crystal  symmetry  method  computed min. direct gap minus Eg (TASK mGGA) [eV]
InSiSb  Imm2, #44  TASK  0.12
LuAl3C3 (lutetium aluminum carbide)  P63/mmc, #194  TASK  1.23
NaCl-type barium oxide  -  TASK  0.00
BeZnGe2As4  I-4, #82  TASK  0.33
BeHgGe2P4  I-4, #82  TASK  0.30
Ba2YF7 (barium yttrium fluoride)  C2/c, #15  TASK  0.05
CaZn2N2 (calcium zinc nitride)  P-3m1, #164  TASK  0.00
SrTiN2 (strontium titanium nitride)  P4/nmm, #129  TASK  0.00
indium monosulfide (InS)  P63/mmc, #194  TASK  0.00
ordered Cd0.75Zn0.25S  P-43m, #215  TASK  0.00
Mg2HgTe3 (magnesium mercury telluride)  Imm2, #44  TASK  0.12
CsCuMgS2  I-4m2  TASK  0.03